First-principles data

## tetragonal Al2NbRhRu2 (space group P4mm)
GAM results
remark: doubtful: it includes the strain energy of another functional's geometry
ΔEf: -0.66 eV atom⁻¹

## orthorhombic LiMnO2 (space group Fddd), Zn dopant on a Li site (Zn_Li), substitution level 1/8
r2SCAN+rVV10 results
substitution energy: 2.37 eV

## hexagonal AsSr (space group P-6m2), Pb dopant on an As site (Pb_As), 12.5% Pb doping
r2SCAN+SOC results
calculated gap between the highest occupied and lowest unoccupied levels: 0.000 eV

## tetragonal Hf2IrNi3Si4 (space group P-4m2), vanadium dopant on a Hf site, substitution level 1/8
r2SCAN meta-GGA results
electronic DOS in a window of about ±0.4 eV centered on the Fermi energy: 0.331 states/eV per atom
spin polarisation of the electronic states near the Fermi level: 8.00 %
total spin magnetic moment of the cell: 1.707 Bohr magnetons
maximum local spin moment: 2.076 Bohr magnetons

## B2 TiRu (space group Pm-3m), Sc substituting for Ru, 12.5% Sc
r2SCAN meta-GGA results
a-axis length: 3.099 angstrom
average bond length at the dopant site (8 nearest neighbors): 2.737 angstrom
relative change in volume per atom: 3.236 %

## WRh6Sn (space group P4/mmm), neutral W vacancy, 32-atom cell, from the pure elements
HSE06 hybrid DFT results
remark: doubtful: it includes the strain energy of another functional's geometry
defect formation enthalpy ΔHf: 4.39 eV

## orthorhombic Al3FeNi4 (space group Cmmm)
r2SCAN meta-GGA results
remark: not the ground state; doubtful
G_Hill: 71.73 GPa
Hill-averaged Young's modulus: 189.8 GPa
highest zone-center phonon frequency of the computed cell: 375.2 cm^-1
orbital magnetic moment μL of the most magnetic species: 0.034 Bohr magnetons
νH: 0.323
polycrystalline longitudinal sound velocity: 6.447 km s⁻¹

## Y8Ge5Sn (space group I-4), Al substituting for Ge (site 1 of 2), 5% Al
r2SCAN meta-GGA results
electronic DOS in a window of about ±0.4 eV centered on the Fermi energy: 0.257 states/eV per atom